First-principles data

At the HSE06 hybrid DFT level, trigonal Ba3CaSn2O8 in P-3m1 shows a calculated band gap of 4.59 eV.

According to r2SCAN meta-GGA, orthorhombic Ti6Nb3FeRu2 in Cmmm (-3% uniaxial strain parallel to [100]) has a calculated band gap of 0.00 eV.

At the GGA-PBEsol level, M'-YTaO4 (+1.2% shear, axes [010] and [001]) shows a mean electron effective mass of 1.63 m_e.

At the r2SCAN+D3(BJ) level, tetragonal KF5 in I41/amd shows a mean electron effective mass of 0.47 m_e.

According to HSE06 hybrid DFT, rhombohedral MgHgCd2Te4 in R3m (using the MgHgZn2Te4 cell parameters) has a mean distance to the nearest neighbour of 2.735 Å and a mean distance from the Cd site to its 4 nearest neighbours of 2.752 Å.

At the DSH level, orthorhombic SiSe2 in Ibam (at 6 GPa) shows an onset of strong absorption (10 per μm) of 3.871 eV, a reflectance at 589 nm of 20.69 %, a refractive index at 589 nm of 2.669, an extinction coefficient at 589 nm of 0.000, a refractive index at 193 nm of 3.177 and an extinction coefficient at 193 nm of 1.807.

According to revTPSS, cubic La2TiAlSe6 in Fm-3m has a density of states within about 0.2 eV of the Fermi level of 0.636 states/eV per atom.

At the HSE06 hybrid DFT level, tetragonal HfTa2Fe3 in P4/mmm shows a density of states within about 0.2 eV of the Fermi level of 0.413 states/eV per atom, a spin polarisation near the Fermi level of 46.33 % and a largest spin moment on one atom of 1.999 μB.

At the r2SCAN meta-GGA level, monoclinic Cs2KHS2O8 in C2/m shows a formation energy of -1.86 eV/atom.

According to vdW-DF-cx, trigonal NiTi in P-3 ((0001) in-plane biaxial strain of +2%) has a density of states within about 0.4 eV of the Fermi level of 1.266 states/eV per atom.

According to MACE-MPA-0 (machine-learned potential), monoclinic CsInAs in C2/m has a bulk modulus of 16 GPa.

At the GGA-PBEsol level, MnFe2PdNi2 in Pmmm (at 4.5 GPa) shows a volume of 11.4 Å³/atom.